{"formula": "Ti-Mo compound Ti5Mo", "sg": "Cmmm, #65", "xc": "DFT-HSE06", "formation energy [eV/atom]": -0.01}